DFT results

rev-vdW-DF2 + harmonic transition-state theory gives migration of the N atom deeper into NiSi2 at its Si-terminated (111) surface (2.0 N atoms/nm², from its most stable site up to 2.58 Å deep to that 2.58 to 5.16 Å deep) (remark: not checked against measurements; a whole plane shifted sideways, so it may depend on the slab's size) a log10 of the rate coefficient in 1/s at 200 °C of 5.7, a log10 of the rate coefficient in 1/s at 300 °C of 7.0 and a log10 of the rate coefficient in 1/s at 400 °C of 7.9. r²SCAN+rVV10 gives a surface Ir atom (bonded to H and 9 Ir; 0.1 Å above the adsorbate-free surface's top heavy atom) beside reacted HBr (split into Br (on Ir) and H (on Ir)) on Ir(111) (clean surface) (coverage 0.98 per nm²) (remark: other products may be lower) an Ir–H bond length of 1.59 Å, a minimum bond distance r_min(Ir–Ir) of 2.69 Å and a maximum bond distance r_max(Ir–Ir) of 2.75 Å. transition-state theory on HSE06-D3(BJ)//r²SCAN+rVV10 gives the reaction Hf-O-H* + SiCl4 → Hf-O-SiCl3* + HCl (next cycle's ligand exchange; following O-H* + HfCl4 → O-HfCl3* + HCl and then O-HfCl3* + H2O → O-HfCl2(OH)* + HCl and then O-HfCl2(OH)* + H2O → O-HfCl(OH)2* + HCl and then O-HfCl(OH)2* + H2O → O-Hf(OH)3* + HCl; the grafted Hf is bonded to one O and one OH of the surface) on α-cristobalite SiO2(101) terminated by 4.9 non-geminal single silanol groups per nm² (1.63 nm² cell) (remark: r2SCAN+rVV10 missed its lab check on barriers) a log10[k(300 °C)/s⁻¹], starting from an intermediate of 4.4 and a log10[k(400 °C)/s⁻¹], starting from an intermediate of 5.6. r²SCAN+rVV10 gives the reaction Si-O + HF → Si-F + H-O of one molecule with one Si-O bond in BPSG oxide with atomic ratios B/Si = 3/14 and P/Si = 2/14 (simulation cell Si28B6P4O75) (at one 1.61 Å bond picked as typical, with the attacked Si bonded to 4 O, and the leaving O to 2 Si at an angle of 137° to the bond) (remark: this method missed its lab check on reaction energies; the glass is a bond-switching model) a reaction Gibbs energy at 25 °C and 1 bar partial pressure of each gas of 0.29 eV, a reaction Gibbs energy at 400 °C and 1 bar partial pressure of each gas of 0.82 eV and a reaction Gibbs energy at 900 °C and 1 bar partial pressure of each gas of 1.49 eV. r2SCAN predicts that SrPb (Cmcm) (r2SCAN structure, axes c < a < b) has a G/A (ballistic) across (111) of 0.229 ×10¹⁵ S/m². PBEsol on rescaled r²SCAN geometries predicts that a free-standing 0.68 nm thick (110) film of MoSi2 (I4/mmm) (3 atomic layers) has a density of states at the Fermi level of 0.513 states/(eV atom). r²SCAN-D4/SMD//B3LYP-D4 gives the aqueous cleavage of the Si-C bond of Si(OH)3-C≡CH (a cluster model of a low-k film, as made or after a plasma) by acid hydrolysis with H3O⁺ (3 further explicit waters, etchant at 1 mol/L, associative path) (remark: this method missed its lab check; probably too high, as the hydronium must stay beside the bond) a Gibbs free energy barrier at 25 °C (largest rise from the reactants or any preceding minimum) of 127.8 kJ/mol and a base-10 logarithm of the per-bond Eyring rate in s⁻¹ at 25 °C and an etchant concentration of 1 mol L⁻¹ of -9.6. HSE06 predicts that an N atom (bonded to 2 Si at 1.74 to 1.76 Å and 1 Ga at 1.90 Å; 3.0 Å from the defect's centre; 1.1 Å into the amorphous Si3N4 from the interface at the Ga face (0001) of GaN) at an N vacancy (charge +1; 1.4 Å into the GaN from the interface at the Ga face (0001) of GaN) in a stack of Si3N4 on the polar faces of GaN (remark: one small model of the interface) has a N IAO charge (ground state) of -1.04 e. PBE0-D3(BJ)//ωB97X-D3(BJ) predicts that the gas-phase dissociative electron attachment e⁻ + FeCpCl(CO) → FeCl(CO)⁻ + Cp (remark: not checked against measurements; a ground state's spin is unsure) has an E_th (thermochemical, 0 K) of 1.01 eV. B2GP-PLYP-D3(BJ)//ωB97X-D3(BJ) gives the dissociative (e,2e) reaction of gas-phase WF3Cl leading to neutral WF2Cl and the F⁺ ion (remark: not checked against measurements; a ground state's spin is unsure) an E_th (thermochemical, 0 K) of 22.55 eV. PBEsol predicts that BaSnO3 crystallized in a perovskite lattice ((110) film at 0% biaxial strain, space group C2/m, pseudocubic axes a ≤ b, single domain at 0 K and fixed strain) (remark: not checked against measurements; its symmetry isn't settled; the gap is narrow, which makes responses unsure) has a relative permittivity normal to the film between −1 and +1 MV/cm of 21.8, a P(1 MV/cm) − P(0) along the film normal of 1.84 μC cm⁻² and a volumetric energy storage density (ESD) at 1 MV/cm applied across the film thickness of 0.92 J/cm³. LDA on r²SCAN+rVV10 geometries predicts that a free-standing (112) film of 8 cation layers cut from tetragonal (P42/nmc) ZrO2 (indexed on a 3.6 × 3.6 × 5.2 Å cell, with 2 H2O taken up on each face per 37 Å² cell) (remark: not checked against measurements) has a polymorph energy of the bulk from which the slab was cut, measured from the monoclinic (P21/c) bulk of 54.7 meV per cation.